Computed values

HfWO5 (space group No. 26) by DFT-PBE => theoretical Eg (direct) 2.537 eV
MgPb3ZnTe5 (space group No. 8) by optB86b-vdW => theoretical Eg (direct) 0.562 eV